Calculations on Pb2MnSr [I4/mmm, #139] with LDA (remark: not the ground state) yield a V/N of 27.1 A^3/atom.
Calculations on ScLuSi2O7 [C2/m, #12] (C2 order with 67% unlike pairs) with SevenNet-0 (machine-learned potential) (remark: doubtful: a label or description may not fit the structure that was computed) yield an energy relative to the C2 ordering with 100% unlike pairs of 0.671 meV/atom.
Calculations on Zn2Co9La [R-3m, #166] with GGA-PBE yield a formation energy per atom of 0.04 eV per atom.
Calculations on NbV2N3 [P-6m2, #187] (on the lattice of Ta2NbN3) with GGA-PBE yield a calculated bandgap of 0.00 eV.
With GGA-PBE, we obtain for TiNbCr2C2 [P4mm] (on the lattice of TiWCr2C2) a calculated bandgap of 0.00 eV.
With GLLB-SC, we obtain for HfSiO4 [F-43m, #216] (-2.25% biaxial strain in the (001) plane, other dimensions held) a calculated bandgap of 9.76 eV. Experimentally, unstrained HfSiO4 (amorphous) has a band gap of 6.0 eV.
With GGA-PBE, we obtain for ordered Si3.5Ge0.5C3 [Imm2, #44] (+1.6% uniaxial strain along [001]) a longest C bond length in the first coordination shell of 1.984 Å and a strain averaged over the two transverse directions of -0.436 %.
Calculations on ordered GaTe0.5Se0.5 [P3m1, #156] (-0.8% biaxial strain in the (0001) plane) with PBE+D3(BJ) yield a V/N of 26.9 A^3/atom.
Calculations on ordered AlAs0.25Sb0.75 [I-42m, #121] (-1.2% biaxial strain in the (001) plane) with GGA-PBEsol yield a strain perpendicular to the (001) plane of 1.204 %.
Calculations on WS2 [P63/mmc, #194] (+2% uniaxial strain along [11-20], other dimensions held) with PET-OMAD-S+D3(BJ) (machine-learned potential) yield a minimum optical phonon frequency ω_min at the Γ point (imaginary modes negative) of 32.19 cm⁻¹.
Calculations on Be4TeS7 [F-43m] with GGA-PBE yield a theoretical density of 2.663 g/cm^3, a ⟨dNN⟩ of 2.135 Å, an a-axis lattice constant of 9.892 Å and a first-shell ⟨d⟩ at the S site of 2.095 Å.
Calculations on IrCo [P63/mmc, #194] with GGA-PBE (remark: not the ground state) yield a net magnetization of 0.84 Bohr magnetons per atom.
Calculations on rutile SnO2 with LAK yield a minimum optical phonon frequency ω_min at the Γ point (imaginary modes negative) of 128.8 cm⁻¹.
Calculations on a sheet of Bi2Te2Se with HSE06@PBE (remark: doubtful) yield an IP of 6.19 eV.
With MACE-MPA-0 (machine-learned potential), we obtain for Ni3PtCo3Fe [P-4m2, #115] (+0.8% uniaxial strain along [001]) a total energy per atom referenced to zero strain of 0.412 meV/atom and a uniaxial stress σ (positive in tension) of 1.426 GPa.
With GFN1-xTB (tight binding), we obtain for ZrSSe [R3m, #160] (remark: doubtful: it relaxed to a cell whose proportions differ from the given one's by over 8%) a minimum optical phonon frequency ω_min at the Γ point (imaginary modes negative) of 103.8 cm⁻¹.